Simulation summary

We ran ωB97M-V//ωB97X-D3(BJ) on the gas-phase dissociation WO2(OiPr)2⁺ → WO(OiPr)2⁺ + O (remark: not checked against measurements) and found that its dissociation energy at 0 K is 4.09 eV.
We ran ωB97M-V//ωB97X-D3(BJ) on the gas-phase dissociation [(GaBr3)2]⁻ (rearranged) → GaBr3⁻ + GaBr3 (remark: not checked against measurements) and found that its dissociation energy at 0 K is 1.29 eV.
When the gas-phase dissociation triaz⁻ → CH3CHNNNCH(CH3)2⁻ + CH3 (parent molecule: the neutral radical of the 1,3-diisopropyltriazenido ligand) is calculated with ωB97M-V//ωB97X-D3(BJ) (remark: not checked against measurements), the dissociation energy at 0 K is 2.89 eV.
When the gas-phase reaction NiH⁻ → Ni⁻ + H is calculated with ωB97M-V//ωB97X-D3(BJ) (remark: not checked against measurements; the double hybrid and the other functionals disagree; a ground state's spin is unsure), the dissociation energy at 0 K is 2.25 eV.
When the gas-phase dissociation RuBr2⁻ → RuBr⁻ + Br is calculated with ωB97M-V//ωB97X-D3(BJ) (remark: not checked against measurements), the dissociation energy at 0 K is 4.72 eV.
We ran ωB97M-V//ωB97X-D3(BJ) on SF5Br⁺ → F⁺ + SF4Br in the gas phase (remark: not checked against measurements; a species has a lower, rearranged form) and found that its dissociation energy at 0 K is 10.76 eV.
We ran ωB97M-V//ωB97X-D3(BJ) on the formation of Br⁺ and CoO by cleavage of the rearranged molecular ion CoOBr⁺ in the gas phase (remark: not checked against measurements; unsure, as CCSD(T) disagrees) and found that its dissociation energy at 0 K is 5.05 eV.
When the gas-phase dissociation SnMeCl2⁻ → SnCl2⁻ + CH3 is calculated with ωB97M-V//ωB97X-D3(BJ) (remark: not checked against measurements), the dissociation energy at 0 K is 2.51 eV.
When the fragmentation of gaseous BiF2⁺ to BiF⁺ and a neutral F atom is calculated with ωB97M-V//ωB97X-D3(BJ) (remark: not checked against measurements), the dissociation energy at 0 K is 3.42 eV.
When CO⁺ formation by elimination of neutral IrCl(CO) from gas-phase IrCl(CO)2⁺ is calculated with ωB97M-V//ωB97X-D3(BJ) (remark: not checked against measurements; includes a large, rough spin-orbit shift), the dissociation energy at 0 K is 7.19 eV.
We ran ωB97M-V//ωB97X-D3(BJ) on the gas-phase dissociation Si(iBu)Cl2⁺ → SiCl2 + iBu⁺ (rearranged) (remark: not checked against measurements; unsure, as CCSD(T) disagrees) and found that its dissociation energy at 0 K is 1.37 eV.
We ran ωB97M-V//ωB97X-D3(BJ) on the gas-phase dissociation OsBr2⁺ → OsBr⁺ + Br (remark: not checked against measurements; includes a large, rough spin-orbit shift) and found that its dissociation energy at 0 K is 2.76 eV.